DFT results

compound & case & theory & result \\
\hline
the gas-phase ligand exchange MoCp2Cl2 + AlH3 → MoHCpCl2 + AlH2Cp & - & ωB97X-D3(BJ) & triplet-path TS entropy, step 2 of 2, at 298 K and 1 bar with respect to infinitely separated reactants -144.6 J/(mol K); ZPE contribution to the activation enthalpy ΔH‡ relative to separated reactants, triplet path, step 2 of 2 6.8 kJ/mol \\
metathesis reaction TiBr4 + Ga(CH3)3 → Ti(CH3)Br3 + Ga(CH3)2Br in the gas phase & - & ωB97X-D3(BJ) & S(TS) − ΣS(isolated starting reactants) at 298 K and 1 bar for step 1 of 2 on the singlet path -199.8 J/(mol K); ZPE correction to the TS enthalpy relative to the isolated reactants (singlet surface, step 1 of 2) 8.9 kJ/mol \\
gas-phase reaction SiHCl(NH2)2 + NH3 → SiH(NH2)3 + HCl & - & ωB97X-D3(BJ) & S(TS) − ΣS(isolated starting reactants) at 298 K and 1 bar for step 1 of 2 on the singlet path -170.4 J/(mol K); ZPE correction to the TS enthalpy relative to the isolated reactants (singlet surface, step 1 of 2) 12.9 kJ/mol \\
gas-phase reaction of Sc(N(CH3)2)3 with Si2H6 to form Sc(N(CH3)2)2(SiH3) and SiH3N(CH3)2 & - & ωB97X-D3(BJ) & S(TS) − ΣS(isolated starting reactants) at 298 K and 1 bar for step 1 of 2 on the singlet path -184.2 J/(mol K); ZPE correction to the TS enthalpy relative to the isolated reactants (singlet surface, step 1 of 2) 10.0 kJ/mol \\
gas-phase reaction of MoI4 with N2H4 giving the oxidative-addition product Mo(NH2)2I4 & - & ωB97X-D3(BJ) & triplet-path TS entropy, step 1 of 2, at 298 K and 1 bar with respect to infinitely separated reactants -156.2 J/(mol K); ZPE contribution to the activation enthalpy ΔH‡ relative to separated reactants, triplet path, step 1 of 2 6.5 kJ/mol \\
the gas-phase oxygen transfer Ru(cymene) + N2O → RuO(cymene) + N2 & cymene: p-cymene & ωB97X-D3(BJ) (ωB97X-V for some structures) & triplet-path TS entropy, step 2 of 2, at 298 K and 1 bar with respect to infinitely separated reactants -155.2 J/(mol K); ZPE contribution to the activation enthalpy ΔH‡ relative to separated reactants, triplet path, step 2 of 2 -2.8 kJ/mol \\
the gas-phase ligand exchange MoO2Br2 + TiCl4 → MoO2BrCl + TiBrCl3 & - & ωB97X-D3(BJ) & S(TS) − ΣS(isolated starting reactants) at 298 K and 1 bar for step 1 of 2 on the singlet path -173.0 J/(mol K); ZPE correction to the TS enthalpy relative to the isolated reactants (singlet surface, step 1 of 2) 1.8 kJ/mol \\
the gas-phase ligand exchange Ru(Me-amd)2(CO)2 + AlCl3 → Ru(Me-amd)Cl(CO)2 + Al(Me-amd)Cl2 & Me-amd: N,N'-dimethylacetamidinate & ωB97X-D3(BJ) & S(TS) − ΣS(isolated starting reactants) at 298 K and 1 bar for step 1 of 2 on the singlet path -216.4 J/(mol K); ZPE correction to the TS enthalpy relative to the isolated reactants (singlet surface, step 1 of 2) 9.5 kJ/mol \\